{"formula": "Li8WO6", "sg": "R-3", "xc": "DFT (r2SCAN)", "remark": "doubtful: it includes the strain energy of another functional's geometry", "enthalpy of formation [eV per atom]": -2.01}
{"formula": "Zn4GeSi3P8", "sg": "P-4", "xc": "DFT-PBE", "enthalpy of formation [eV per atom]": -0.31}
{"formula": "Z-phase NbCrN", "xc": "DFT-PBE", "enthalpy of formation [eV per atom]": -0.79}
{"formula": "Ta2NbMoSe8", "sg": "Imm2", "xc": "PBE+D3(BJ)", "enthalpy of formation [eV per atom]": -0.77}